DFT results

DFT (r2SCAN) run on La9AlSn2 (P4/mmm), neutral aluminum-on-lanthanum antisite (AlLa) (site 1 of 4), supercell of 24 atoms finished: electronic density of states near the Fermi level (within about 0.4 eV) = 1.077 states/eV per atom
r2SCAN+D3(BJ) run on Ag2Sb2Se5S (Cm) finished: electronic density of states near the Fermi level (within about 0.4 eV) = 0.414 states/eV per atom
hybrid DFT (HSE06) run on Ba2Au4Sn3Sb (C222), substitutional calcium impurity at the barium site (CaBa), 1 of 6 replaced finished: electronic density of states near the Fermi level (within about 0.4 eV) = 0.372 states/eV per atom
DFT (PBEsol) run on Ta5NbC3 (P3m1), substitutional tungsten impurity at the tantalum site (WTa) (site 4 of 5), 1 of 20 replaced finished: electronic density of states near the Fermi level (within about 0.4 eV) = 0.322 states/eV per atom
DFT-LDA run on Co5Al6 (Immm) finished: electronic density of states near the Fermi level (within about 0.4 eV) = 0.466 states/eV per atom
r2SCAN+rVV10 run on MgScPtCu (F-43m), substitutional nickel impurity at the platinum site (NiPt), 1 of 8 replaced finished: electronic density of states near the Fermi level (within about 0.4 eV) = 0.541 states/eV per atom
DFT (r2SCAN) run on CrPd6In (Pmmm) finished: electronic density of states near the Fermi level (within about 0.4 eV) = 0.847 states/eV per atom, maximum local spin moment = 3.384 μB
DFT (PBEsol) run on A15 Nb3Pt (Pm-3n), substitutional lithium impurity at the niobium site (LiNb), 1 of 24 replaced finished: electronic density of states near the Fermi level (within about 0.4 eV) = 0.958 states/eV per atom